formula	symmetry	theory	remark	formation energy [eV/atom]
Ti4Ge3O	Cmmm	MACE-MPA-0 (machine-learned potential)	doubtful: it relaxed to a cell whose proportions differ from the given one's by over 8%	-0.9